Relaxed structures from a DFT study of Co substituting for Cu at the coincidence interface of Al-terminated θ-CuAl2(001) with TiN(001)

They can include metastable forms and reference structures, such as a clean host or a free molecule. Learned potentials proposed many of the starting structures, and made any amorphous part.

A periodic cell (Al48CoCu23N32Ti32), relaxed in r2SCAN with the first 28 atoms held:
136
Lattice="6.0007 6.0007 0 -6.0007 6.0007 0 0 0 23.5933" pbc="T T T"
N 0.002 0.001 19.098
Ti 1.493 1.511 19.114
N -2.999 3.001 19.098
N 0.002 3.002 19.076
N 3.002 3.002 19.098
Ti -4.49 4.511 19.114
Ti -1.49 4.492 19.114
Ti 1.511 4.511 19.114
N -2.999 6.002 19.076
N 0.002 6.002 19.098
N 3.002 6.002 19.076
Ti -1.508 7.493 19.114
Ti 1.493 7.511 19.114
Ti 4.493 7.493 19.114
N 0.002 9.002 19.076
Ti -1.49 10.494 19.114
Cu 0.002 0.001 21.013
Cu -2.999 3.001 21.013
Cu 3.002 3.002 21.013
Cu 0.002 6.002 21.013
Al 0.997 2.007 22.212
Al -0.994 3.996 22.212
Al -3.994 5.007 22.212
Al 2.007 5.007 22.212
Al -2.004 6.997 22.212
Al 3.997 6.997 22.212
Al 0.997 8.007 22.212
Al -0.994 9.998 22.212
Al -0.954 2.041 1.028
Al 0.957 3.961 1.023
Al -2.041 5.045 1.025
Al 3.962 5.042 1.024
Al -3.961 6.963 1.024
Al 2.042 6.96 1.025
Al -0.957 8.039 1.025
Al 0.954 9.959 1.025
Cu -3.001 3.001 2.239
Cu 3 3.001 2.235
Cu -6 6 2.234
Cu 0 6 2.234
Al 0.96 2.029 3.42
Al -0.964 3.968 3.431
Al -3.967 5.037 3.433
Al 2.031 5.036 3.423
Al -2.034 6.962 3.418
Al 3.963 6.96 3.429
Al 0.961 8.031 3.431
Al -0.964 9.97 3.421
Cu 2.997 2.997 4.635
Cu -0.003 5.999 4.649
Cu 5.998 5.999 4.65
Cu 2.998 8.998 4.638
Al -0.953 2.038 5.848
Al 0.947 3.962 5.833
Al -2.044 5.044 5.845
Al 3.961 5.043 5.833
Al -3.967 6.949 5.833
Al 2.038 6.947 5.845
Al -0.955 8.033 5.835
Al 0.944 9.956 5.844
Cu 2.996 2.996 7.031
Cu -0.004 5.997 7.089
Cu 5.996 5.996 7.089
Cu 2.996 8.997 7.056
Al 1.008 2.076 8.215
Al -0.952 3.942 8.162
Al 2.072 4.982 8.217
Al -3.948 5.051 8.159
Al 3.934 6.938 8.158
Al -2.086 7.009 8.217
Al 0.941 8.053 8.158
Al -1.02 9.917 8.22
Co 2.991 2.995 9.575
Cu -0.009 5.996 9.587
Cu 5.992 5.997 9.585
Cu 2.99 8.994 9.561
Al -1.457 1.546 10.773
Al 1.445 4.365 10.753
Al 4.353 4.548 10.751
Al -1.567 4.556 10.772
Al -4.389 7.464 10.755
Al 1.526 7.458 10.775
Al -1.467 7.628 10.754
Al 1.439 10.45 10.773
N 1.497 1.497 12.733
N -1.508 4.501 12.741
N 1.491 4.496 12.731
N 4.489 4.5 12.731
N -1.507 7.504 12.731
N 1.494 7.497 12.742
N 4.495 7.501 12.74
N 1.49 10.5 12.741
Ti 2.995 3 12.834
Ti -0.009 5.999 12.833
Ti 5.993 5.998 12.834
Ti 2.995 9 12.843
Ti -0.016 2.998 12.852
Ti -3.005 5.992 12.851
Ti 2.991 6.008 12.851
Ti 0 9.003 12.851
Ti 1.5 1.502 14.87
N -0.004 2.999 14.891
N 2.996 2.999 14.896
Ti -1.504 4.502 14.873
Ti 1.497 4.494 14.868
Ti 4.489 4.498 14.869
N -3.005 6 14.891
N -0.004 6 14.886
N 2.995 5.999 14.891
N 5.997 6 14.886
Ti -1.508 7.506 14.868
Ti 1.494 7.497 14.874
Ti 4.499 7.5 14.872
N -0.005 9 14.891
N 2.996 9.001 14.893
Ti 1.493 10.502 14.873
N 1.497 1.502 17.036
Ti -0.002 3 17
Ti 3 3 17.003
N -4.5 4.502 17.036
N -1.5 4.499 17.036
N 1.501 4.502 17.036
Ti -3 5.997 16.999
Ti -0.001 6.001 17.006
Ti 3.001 6.002 16.999
Ti 6 6 17.005
N -1.503 7.499 17.036
N 1.497 7.503 17.036
N 4.498 7.499 17.036
Ti 0.002 9 17
Ti 2.999 9.001 17.008
N -1.5 10.5 17.036
Cu 0 0.001 23.423
Cu -3 3.003 23.43
Cu 3.001 3.002 23.423
Cu 0.001 6.002 23.423

A slab (Al48CoCu23N32Ti32), relaxed in r2SCAN with the first 28 atoms held:
136
Lattice="6.0007 6.0007 0 -6.0007 6.0007 0 0 0 34.26" pbc="T T F"
N 0.001 3.001 12.831
N -2.999 6.002 12.831
N 3.002 6.001 12.831
N 0.001 9.002 12.831
N 0.001 0.001 12.852
Ti 1.492 1.51 12.868
N -2.999 3.001 12.852
N 3.002 3.001 12.852
Ti -4.491 4.51 12.868
Ti -1.49 4.492 12.868
Ti 1.51 4.51 12.868
N 0.001 6.001 12.852
Ti -1.508 7.493 12.868
Ti 1.492 7.511 12.868
Ti 4.493 7.492 12.868
Ti -1.49 10.493 12.868
Cu 0.001 0.001 14.768
Cu -2.999 3.001 14.768
Cu 3.002 3.001 14.768
Cu 0.001 6.001 14.768
Al 0.996 2.006 15.966
Al -0.994 3.996 15.966
Al -3.994 5.006 15.966
Al 2.007 5.006 15.966
Al -2.004 6.997 15.966
Al 3.997 6.996 15.966
Al 0.996 8.007 15.966
Al -0.994 9.997 15.966
N -1.499 1.501 6.492
N 1.501 1.501 6.493
N -4.499 4.501 6.492
N -1.499 4.501 6.493
N 1.502 4.501 6.492
N 4.502 4.501 6.493
N -1.499 7.502 6.492
N 1.502 7.502 6.493
Ti -2.999 3.001 6.655
Ti 0.002 3.001 6.654
Ti 3.002 3.001 6.655
Ti -5.999 6.001 6.655
Ti -2.999 6.002 6.654
Ti 0.001 6.002 6.655
Ti 3.002 6.001 6.654
Ti 0.001 9.002 6.654
N 0.002 0.001 8.642
N -2.999 3.001 8.642
N 0.002 3.001 8.63
N 3.002 3.001 8.643
N -2.999 6.001 8.63
N 0.001 6.002 8.643
N 3.002 6.002 8.63
N 0.001 9.002 8.63
Ti -1.5 1.501 8.662
Ti 1.501 1.502 8.662
Ti -4.498 4.501 8.662
Ti -1.498 4.5 8.662
Ti 1.501 4.503 8.662
Ti 4.502 4.501 8.662
Ti -1.498 7.5 8.662
Ti 1.502 7.502 8.662
Ti 0.002 3.001 10.744
Ti -2.999 6.002 10.744
Ti 3.002 6.001 10.744
Ti 0.001 9.002 10.744
Ti 0.002 0.001 10.752
N 1.5 1.502 10.802
Ti -2.999 3.001 10.752
Ti 3.002 3.001 10.752
N -4.498 4.503 10.803
N -1.497 4.5 10.802
N 1.503 4.503 10.803
Ti 0.001 6.002 10.752
N -1.5 7.5 10.803
N 1.5 7.503 10.803
N 4.5 7.5 10.803
N -1.497 10.5 10.802
Cu 0.002 0 17.173
Cu -2.999 3.001 17.186
Cu 3.002 3.001 17.167
Cu 0.002 6.001 17.172
Al 0.954 3.96 18.35
Al 3.96 5.045 18.349
Al -3.957 6.957 18.349
Al -0.951 8.043 18.35
Al -0.95 2.045 18.361
Al -2.043 5.046 18.36
Al 2.046 6.957 18.36
Al 0.953 9.957 18.361
Cu 0.001 0.001 19.567
Cu -2.999 3.001 19.584
Cu 3.002 3.001 19.552
Cu 0.001 6.001 19.567
Al 0.961 2.034 20.727
Al 2.036 5.042 20.725
Al -2.033 6.961 20.725
Al -0.958 9.969 20.727
Al -0.957 3.965 20.756
Al -3.961 5.043 20.757
Al 3.964 6.96 20.757
Al 0.96 8.038 20.756
Cu 3.002 3.001 21.919
Cu 0.002 0.001 21.96
Cu -2.999 3.001 21.965
Cu 0.002 6.002 21.959
Al 0.946 3.965 23.125
Al 3.965 5.059 23.12
Al -3.962 6.945 23.12
Al -0.943 8.038 23.125
Al -0.963 2.034 23.177
Al -2.033 5.038 23.175
Al 2.036 6.965 23.175
Al 0.966 9.969 23.177
Cu 3.002 3.001 24.27
Cu 0.002 0.001 24.377
Cu -2.999 3.001 24.369
Cu 0.002 6.002 24.376
Al 0.976 2.094 25.497
Al -3.964 5.034 25.55
Al 2.092 5.025 25.496
Al -2.089 6.979 25.495
Al 3.967 6.969 25.55
Al -0.973 9.909 25.497
Al -0.967 3.969 25.552
Al 0.97 8.034 25.551
Co 3.002 3.001 26.674
Cu 0.002 0.001 26.843
Cu 0.001 6.002 26.845
Cu -2.999 3.001 26.865
Al 1.082 3.907 27.722
Al 3.908 4.918 27.723
Al -3.906 7.085 27.723
Al -1.08 8.096 27.722
Al -0.864 2.144 27.761
Al -2.143 5.138 27.764
Al 2.146 6.865 27.764
Al 0.867 9.859 27.761

A slab (Al48CoCu23N32Ti32, net moment 2.4 μB), relaxed in r2SCAN with the first 28 atoms held:
136
Lattice="6.0007 6.0007 0 -6.0007 6.0007 0 0 0 34.26" pbc="T T F"
N 0.001 3.001 12.831
N -2.999 6.002 12.831
N 3.002 6.001 12.831
N 0.001 9.002 12.831
N 0.001 0.001 12.852
Ti 1.492 1.51 12.868
N -2.999 3.001 12.852
N 3.002 3.001 12.852
Ti -4.491 4.51 12.868
Ti -1.49 4.492 12.868
Ti 1.51 4.51 12.868
N 0.001 6.001 12.852
Ti -1.508 7.493 12.868
Ti 1.492 7.511 12.868
Ti 4.493 7.492 12.868
Ti -1.49 10.493 12.868
Cu 0.001 0.001 14.768
Cu -2.999 3.001 14.768
Cu 3.002 3.001 14.768
Cu 0.001 6.001 14.768
Al 0.996 2.006 15.966
Al -0.994 3.996 15.966
Al -3.994 5.006 15.966
Al 2.007 5.006 15.966
Al -2.004 6.997 15.966
Al 3.997 6.996 15.966
Al 0.996 8.007 15.966
Al -0.994 9.997 15.966
Co 1.628 4.465 4.722
N -1.5 1.501 6.484
N -4.499 4.501 6.498
N -1.51 4.501 6.511
N -4.501 7.482 6.521
N -1.501 7.503 6.484
N 1.501 7.517 6.515
N -1.475 10.503 6.524
Ti -0.043 2.957 6.62
N 1.493 4.503 6.552
Ti -0.041 6.045 6.62
Ti 3.044 6.046 6.608
Ti -2.961 8.962 6.599
Ti -3.015 3.018 6.66
Ti -5.98 5.983 6.662
Ti -3.015 5.983 6.659
Ti 0.02 9.02 6.66
N -3 3.002 8.645
N 0 3 8.622
Ti 1.506 4.501 8.613
N -5.997 5.999 8.647
N -3 6 8.633
N 0.001 6.002 8.635
N 3.002 6.003 8.62
N -2.999 9.001 8.63
N 0.003 9.003 8.633
Ti 1.507 1.532 8.661
Ti -4.5 4.503 8.677
Ti -1.474 4.501 8.665
Ti 4.469 4.497 8.659
Ti -1.502 7.505 8.662
Ti 1.503 7.475 8.664
Ti 4.502 7.497 8.665
Ti -0.005 2.997 10.748
Ti -3.002 5.997 10.745
Ti 3.006 6.007 10.749
Ti 0.006 9.005 10.745
N 1.499 1.502 10.802
Ti -3.003 3.005 10.752
N -4.498 4.503 10.809
N -1.498 4.499 10.803
N 1.503 4.503 10.793
Ti -5.996 5.997 10.756
Ti -0.003 6.005 10.758
N -1.5 7.5 10.799
N 1.5 7.504 10.803
N 4.5 7.5 10.8
Ti -2.994 8.997 10.763
N -1.496 10.501 10.801
Cu -2.999 3.001 17.179
Cu 3.002 3.001 17.17
Cu -5.999 6.001 17.175
Cu 0.001 6.001 17.174
Al 0.953 3.955 18.349
Al 3.956 5.045 18.346
Al -3.954 6.957 18.346
Al -0.95 8.047 18.349
Al -0.954 2.047 18.36
Al -2.046 5.042 18.359
Al 2.049 6.96 18.359
Al 0.957 9.955 18.36
Cu 0.001 0 19.567
Cu -2.999 3 19.584
Cu 0.001 6.001 19.568
Cu -2.999 9.001 19.558
Al 0.962 2.039 20.734
Al 2.04 5.037 20.731
Al -2.038 6.964 20.731
Al -0.96 9.962 20.734
Al -0.963 3.961 20.754
Al -3.96 5.035 20.753
Al 3.962 6.965 20.752
Al 0.965 8.04 20.754
Cu -6 6 21.949
Cu -2.999 9.001 21.938
Cu -2.999 3 21.992
Cu 0.001 6.001 21.951
Al 0.957 3.952 23.132
Al 3.952 5.045 23.132
Al -3.95 6.956 23.132
Al -0.955 8.049 23.133
Al -0.967 2.043 23.172
Al -2.041 5.03 23.171
Al 2.043 6.971 23.171
Al 0.969 9.957 23.172
Cu -6 6 24.34
Cu 0.001 6 24.342
Cu -2.999 3 24.424
Cu -2.999 9.001 24.361
Al 0.939 2.079 25.413
Al 2.085 5.062 25.409
Al -2.082 6.939 25.41
Al -0.937 9.921 25.413
Al -0.961 3.993 25.565
Al -3.989 5.039 25.558
Al 3.992 6.962 25.558
Al 0.964 8.008 25.565
Cu -6 6 26.824
Cu 0.001 6 26.828
Cu -2.999 3 26.949
Al -0.745 2.175 27.729
Al 1.219 3.951 27.704
Al 3.961 4.773 27.712
Al -2.183 5.262 27.729
Al 2.186 6.738 27.729
Al -3.958 7.227 27.712
Al -1.217 8.049 27.705
Al 0.747 9.825 27.729

A slab (Al48CoCu23N32Ti32, net moment 2.4 μB), relaxed in r2SCAN with the first 28 atoms held:
136
Lattice="6.0007 6.0007 0 -6.0007 6.0007 0 0 0 34.26" pbc="T T F"
N 0.001 3.001 12.831
N -2.999 6.002 12.831
N 3.002 6.001 12.831
N 0.001 9.002 12.831
N 0.001 0.001 12.852
Ti 1.492 1.51 12.868
N -2.999 3.001 12.852
N 3.002 3.001 12.852
Ti -4.491 4.51 12.868
Ti -1.49 4.492 12.868
Ti 1.51 4.51 12.868
N 0.001 6.001 12.852
Ti -1.508 7.493 12.868
Ti 1.492 7.511 12.868
Ti 4.493 7.492 12.868
Ti -1.49 10.493 12.868
Cu 0.001 0.001 14.768
Cu -2.999 3.001 14.768
Cu 3.002 3.001 14.768
Cu 0.001 6.001 14.768
Al 0.996 2.006 15.966
Al -0.994 3.996 15.966
Al -3.994 5.006 15.966
Al 2.007 5.006 15.966
Al -2.004 6.997 15.966
Al 3.997 6.996 15.966
Al 0.996 8.007 15.966
Al -0.994 9.997 15.966
Co 1.37 4.545 4.719
N -1.497 1.501 6.484
N -4.5 4.502 6.498
N -1.522 4.5 6.525
N -4.498 7.487 6.515
N -1.497 7.5 6.484
N 1.503 7.522 6.521
N -1.487 10.502 6.511
Ti -0.04 2.956 6.608
N 1.511 4.499 6.55
Ti -0.036 6.042 6.598
Ti 3.046 6.046 6.62
Ti -2.956 8.959 6.62
Ti -3.018 3.02 6.662
Ti -5.984 5.984 6.659
Ti -3.018 5.984 6.66
Ti 0.018 9.02 6.659
N -3.001 3.003 8.648
N 0.001 3 8.619
Ti 1.499 4.503 8.612
N -5.999 6.001 8.645
N -3 6 8.634
N 0.001 6.002 8.63
N 3.003 6.002 8.622
N -2.998 9.001 8.635
N 0.002 9.003 8.633
Ti -1.5 1.504 8.665
Ti 1.5 1.529 8.664
Ti -4.497 4.501 8.677
Ti -1.466 4.504 8.659
Ti 4.476 4.5 8.665
Ti -1.498 7.497 8.662
Ti 1.497 7.471 8.661
Ti -0.003 2.995 10.749
Ti -3.003 5.999 10.745
Ti 3.008 6.005 10.748
Ti 0.004 9.007 10.744
N 1.5 1.502 10.802
Ti -3.003 3.005 10.755
N -4.498 4.503 10.809
N -1.498 4.5 10.802
N 1.503 4.503 10.793
Ti -5.996 5.997 10.753
Ti -0.004 6.006 10.762
N -1.5 7.5 10.799
N 1.5 7.504 10.802
N 4.5 7.5 10.8
Ti -2.994 8.998 10.758
N -1.496 10.501 10.802
Cu 0.002 0 17.175
Cu -2.999 3.001 17.179
Cu 3.002 3.001 17.17
Cu 0.001 6.001 17.175
Al 0.953 3.955 18.349
Al 3.957 5.045 18.347
Al -3.954 6.957 18.346
Al -0.95 8.048 18.348
Al -0.953 2.047 18.36
Al -2.046 5.042 18.359
Al 2.049 6.96 18.359
Al 0.956 9.956 18.361
Cu 0.001 0.001 19.567
Cu -2.999 3.001 19.584
Cu 3.002 3.001 19.558
Cu 0.001 6.002 19.568
Al 0.962 2.039 20.734
Al 2.04 5.038 20.731
Al -2.038 6.964 20.731
Al -0.96 9.963 20.734
Al -0.962 3.962 20.754
Al -3.96 5.036 20.753
Al 3.962 6.966 20.752
Al 0.965 8.041 20.754
Cu 0.001 0.001 21.949
Cu 3.002 3.001 21.938
Cu -2.999 3.001 21.992
Cu 0.001 6.001 21.951
Al 0.957 3.953 23.132
Al 3.952 5.045 23.132
Al -3.95 6.957 23.132
Al -0.955 8.05 23.133
Al -0.967 2.044 23.171
Al -2.041 5.031 23.171
Al 2.043 6.971 23.171
Al 0.969 9.958 23.172
Cu 0.001 0 24.34
Cu 0.001 6.001 24.342
Cu -2.999 3.001 24.424
Cu 3.002 3.001 24.361
Al 0.939 2.08 25.413
Al 2.085 5.063 25.409
Al -2.082 6.94 25.41
Al -0.937 9.922 25.413
Al -0.961 3.994 25.565
Al -3.989 5.04 25.558
Al 3.992 6.963 25.558
Al 0.964 8.008 25.565
Cu 0.001 0 26.824
Cu 0.002 6.001 26.827
Cu -2.999 3.001 26.949
Al -0.744 2.176 27.729
Al 1.22 3.952 27.705
Al 3.961 4.774 27.713
Al -2.182 5.262 27.729
Al 2.185 6.74 27.729
Al -3.957 7.228 27.712
Al -1.216 8.049 27.706
Al 0.747 9.826 27.729
